Simulation summary

crystal & symmetry & method & computed Eg [eV] \\
\hline
Bi2Ge2S7 & C2/m & LAK & 0.99 \\